Calculated properties

With HISS, we obtain for a (11-20)-oriented surface of Ga4AlN2As3 (R3m, no. 160) (5.5 Å thick layer) a calculated band gap of 1.54 eV. With rev-vdW-DF2, we obtain for the neutral Fe vacancy (V_Fe) in FeCo4Al3 intermetallic (P4/mmm, no. 123) (32-atom supercell, referenced to the pure elements) (remark: doubtful: it includes the strain energy of another functional's geometry) a defect formation energy of 1.94 eV.